formula	case	method	remark	breaking C-O bond distance at the TS [Å]	ΔZPE‡ (forward) [eV]
reaction CO* → C* + O* on Al-terminated γ-TiAl(110) precovered with 13.9 N per nm²	in-plane cell area 1.37 nm²	rev-vdW-DF2	the layer has a lower arrangement that the search missed; the saddle has no imaginary mode on a rigid slab; the surface itself rearranges; the layer rearranges into a lower form than its reference; may include a further rebuilding of the surface	1.66	-0.03